Computed values

adsorbed CH<sub>3</sub>N(CH)CHCH(O)N(CH<sub>3</sub>)CH<sub>3</sub> on Co(0001) by rev-vdW-DF2 => shortest bond from adsorbate C to surface Co 1.88 Å, shortest bond from adsorbate N to surface Co 2.06 Å, shortest bond from adsorbate O to surface Co 1.90 Å, longest C-N bond length within the adsorbate 1.52 Å, C-C bond length within the adsorbate 1.54 Å, C-O bond length within the adsorbate 1.37 Å